r2SCAN meta-GGA predicts that orthorhombic Cs<sub>3</sub>NaSi<sub>4</sub> in Cmcm, #63 has a m<sub>h</sub>* along a of 1.4 mₑ, an effective mass of holes in the b direction of 5.9 mₑ and a hole effective mass along [001] of 7.2 mₑ.
r2SCAN meta-GGA gives tetragonal Nb<sub>2</sub>Ta<sub>5</sub>Ti in I4/mmm, #139 an elastic constant C<sub>11</sub> of 245 GPa, an elastic constant C<sub>12</sub> of 153 GPa, an elastic constant C<sub>13</sub> of 153 GPa, an elastic constant C<sub>33</sub> of 246 GPa, an elastic constant C<sub>44</sub> of 59.8 GPa and an elastic constant C<sub>66</sub> of 62.9 GPa.